Calculated properties

r2SCAN meta-GGA predicts that Na3In2GaO6 (P-31m) (+1% uniaxial strain along [0001]) has an E(ε) − E(0) of 0.820 meV per atom and a longitudinal stress in uniaxial tension (+) or compression (−) of 2.187 GPa.
PBEsol+U+SOC gives ZnBeSeTe (Pmm2, no. 25) ([001] axis strained uniaxially by +0.5%) a theoretical electronic band gap of 1.3 eV.
PET-OMAD-S (machine-learned potential) gives GaAlCu$_4$S$_6$ (Cm, no. 8) ((001) in-plane biaxial strain of +2.4%) a lowest Γ-point phonon frequency excluding acoustic modes (imaginary reported as negative) of 61.18 cm⁻¹.
PET-OMAD-S (machine-learned potential) gives Al$_4$InAs$_3$P$_2$ (Imm2, no. 44) a θ$_D$ from elastic constants of 358.7 K.
DFT-LDA predicts that PtLaAsO$_6$ (P312, no. 149) has a θ$_D$ from elastic constants of 403.7 K.
HSE06 hybrid DFT gives SiGe$_3$O$_8$ (P1, no. 1) a formation energy from the elements of -2.0 eV per atom.
PET-OMat-S+D3(BJ) (machine-learned potential) gives Cd$_5$MgSe$_4$Te$_2$ (P31m, no. 157) a formation energy from the elements of -0.6 eV per atom.
HISS predicts that Fr3CsPt2H4 (Amm2) (+3% biaxial strain in the (100) plane) has a lowest Γ-point phonon frequency excluding acoustic modes (imaginary reported as negative) of 15.54 cm⁻¹.
HSE06 hybrid DFT gives Li$_3$PS$_4$ (P$\bar{4}$3m, no. 215) a theoretical electronic band gap of 4.3 eV.
MACE-MPA-0 (machine-learned potential) gives Sr$_2$N$_2$Cl (C2/c, no. 15) (-3% biaxial strain in (001), no Poisson relaxation) a lowest Γ-point phonon frequency excluding acoustic modes (imaginary reported as negative) of 86.79 cm⁻¹.
GGA-PBEsol predicts that Sn$_2$Ge$_2$SSe$_3$ (R3m, no. 160) (ε = +1.5% along [11$\bar{2}$0], all other strain components zero) has a theoretical E$_g$^dir of 0.385 eV.
HISS gives Al$_2$VTi (I4/mmm, no. 139) a V/N of 15 A^3/atom.
MACE-MPA-0+D3(BJ) (machine-learned potential) predicts that Rb2CuAuO4 (Amm2) has a lowest Γ-point phonon frequency excluding acoustic modes (imaginary reported as negative) of 58.47 cm⁻¹.
PET-OMat-S (machine-learned potential) gives Na2Be2PAs (P-6m2) an elastic stiffness c44 of 18.76 GPa, a Poisson's ratio (Voigt–Reuss–Hill average) of 0.204, a polycrystalline longitudinal sound velocity of 6.071 km/s, a v$_t$ (polycrystal) of 3.704 km/s and a θ$_D$ from elastic constants of 463.1 K.
GGA-PBEsol predicts that CsAgSeF6 (P312) (remark: doubtful) has a conduction-band effective mass of 1.52 m₀.
TM gives Ti$_3$C$_2$ (R$\bar{3}$m, no. 166) a V/N of 12 A^3/atom.